We ran r²SCAN on Pb₃Br₂F₄ (I4/mmm, No. 139) and found that its shear modulus is 19 GPa and its Young's modulus is 49 GPa.
When Hf2TaB4N (P63/mmc) is calculated with r²SCAN, the shear modulus is 224 GPa and the Young's modulus is 532 GPa.
When TaCo₃B₂ (P6/mmm, No. 191) is calculated with PBE, the shear modulus is 166.9 GPa and the Young's modulus is 419 GPa.
We ran PBE on Zr₂Nb₇Ga (P4/mmm, No. 123) and found that its shear modulus is 20 GPa and its Young's modulus is 56 GPa.
When ScAu₂ (I4/mmm, No. 139) (ISPIN = 1) is calculated with r²SCAN, the shear modulus is 52 GPa and the Young's modulus is 137 GPa.
When NaTiO₂F (Pnma, No. 62) is calculated with r²SCAN, the shear modulus is 75.8 GPa and the Young's modulus is 187 GPa.